With DFT (r2SCAN), we obtain for the Sc8As4S3(001) surface (C2/m, no. 12) a surface formation energy of 0.7 J/m2.